At the PBE0-D3(BJ) level, the gas-phase reaction AlMeCl2 + HF → AlFCl2 + CH4 shows a reaction enthalpy at 298 K of -151.8 kJ/mol and an entropy of reaction at 298 K and 1 bar of -10 J/(mol K). According to r2SCAN-D4//ωB97X-D3(BJ), the gas-phase reaction SiH$_{2}$Cl$_{2}$ + (CH$_{3}$)$_{3}$CNH$_{2}$ → SiHCl$_{2}$NHC(CH$_{3}$)$_{3}$ + H$_{2}$ has an enthalpy of reaction at 298 K of -69.2 kJ/mol. At the PBE0-D3(BJ)//ωB97X-D3(BJ) level, the vapor-phase reaction of NiCl$_{2}$(TMEDA) with SiH$_{2}$Cl$_{2}$ to form NiHCl(TMEDA) and SiHCl$_{3}$ (tmeda: tetramethylethylenediamine) (remark: not checked against measurements; a ground state's spin is unsure) shows an enthalpy of reaction at 298 K of 75.3 kJ/mol. At the ωB97M-V//PBE0-D3(BJ) level, the gas-phase reaction Si(NEt2)(OMe)3 → SiH(OMe)3 + EtN=CHMe (remark: not checked against measurements) shows a reaction enthalpy at 298 K of 149.3 kJ/mol, a reaction Gibbs free energy at 298 K and 1 bar of 90 kJ/mol, a reaction Gibbs free energy at 500 K and 1 bar of 48 kJ/mol and a reaction Gibbs free energy at 700 K and 1 bar of 6 kJ/mol.